Computed values

antiparallel bilayer of GaSe-type AlS on H-MoTe2 with its upper layer shifted 5/6 of the cell's long diagonal from AbA AccA stacking, sites lettered from the bottom, anions in capitals, strained to a common lattice, AbA BaaB is at 1/3
functional: r2SCAN+rVV10
remark: not checked against measurements
energy relative to AbA BaaB stacking: 43.30 meV per unit cell
interlayer distance between facing atomic planes: 3.803 Å
electrostatic potential difference (vacuum above minus vacuum below): 56.8 mV